DFT results

Crystal & Symmetry & System & Method & Remark & Result & measured \\
\hline
SrCaNCl & R3m & (11-20) surface, 11.2 Å film & HISS & - & E$_{vac}$ − E$_{CBM}$ 1.25 eV & - \\
Li4Nb4S7O & Cm & - & SOGGA & doubtful: it includes the strain energy of another functional's geometry & enthalpy of mixing ΔH$_{mix}$ from the P63/mmc end members LiNbO$_{2}$ and LiNbS$_{2}$ 54.21 meV/atom & - \\
HgCd$_{4}$MgS$_{6}$ & No. 8 & neutral Hg-on-Cd antisite (site 1 of 4), 36-atom cell, from the pure elements & r2SCAN & - & energy of formation 1.22 eV & - \\
Ru2CoNiGe4 & Cm & (010) surface, 3.7 Å film & HSEsol & - & vacuum work function 4.94 eV & - \\
Fe6Ga2Al & C2/m & (100) surface, 7.9 Å film & r2SCAN+rVV10 & doubtful: the cells may differ in a second way, such as a distortion that only some of them made, so their differences needn't come from the stated change & electronic density of states near the Fermi level (within about 0.2 eV) 0.434 states/eV per atom; spin polarization near E$_{F}$ -30.18 % & - \\
ZrS & I41md & Ti substituting for Zr, 1 in 18 & r2SCAN & - & a 3.435 Å; c 12.03 Å; mean dopant-site bond length (CN = 6) 2.585 Å; relative change in volume per atom -0.837 % & - \\
ZnPtTi$_{4}$ & No. 123 & (101) slab, 8.9 Å film & r2SCAN & - & γ$_{surf}$ 2.20 J m-2 & - \\
MgZn2SSe2 & I-4m2 & - & PBEsol & - & computed maximum gap around the Fermi energy 1.829 eV; computed gap between the highest occupied and lowest unoccupied levels 1.829 eV & - \\
WCaRa$_{2}$O$_{6}$ & No. 225 & (110) slab, 9.0 Å film & HSE06 & - & computed bandgap energy 3.55 eV & - \\
InPtTh & No. 189 & (10$\bar{1}$0) slab, 6.5 Å film & r2SCAN & - & γ$_{surf}$ 1.51 J m-2 & - \\
PdSbF$_{6}$ & No. 225 & neutral Pd self-interstitial, 32-atom cell, from the pure elements & PBEsol & - & energy of formation 3.06 eV & - \\
GaAu$_{3}$Mg$_{4}$ & No. 123 & (110) slab, 6.9 Å film & HSE06 & doubtful & electronic density of states near the Fermi level (within about 0.2 eV) 0.300 states/eV per atom & - \\
Au & No. 166 & (0001) slab, 14.3 Å film & HSE06 & doubtful & vacuum work function 5.13 eV & Au (Fm-3m): work function 5.1 eV (approximate) \\
YMg$_{5}$Ca$_{2}$ & No. 139 & (100) slab, 5.3 Å film & LDA & - & computed bandgap energy 0.00 eV & - \\
AuPtCa$_{2}$N & No. 123 & C substitutional on N, 1 in 8 & PBEsol & - & electronic density of states near the Fermi level (within about 0.4 eV) 0.396 states/eV per atom & - \\
Mo$_{2}$W$_{2}$S$_{7}$Te & No. 6 & Fe substitutional on Mo (next to 5 S and 1 Te), 1 in 4 & DD-RSH-CAM & doubtful: the moment doesn't fit the electron count, so bands are partly filled on this k-mesh & net spin magnetization integrated over the cell 2.5 μ_B; maximum local spin moment 3.817 μ_B & - \\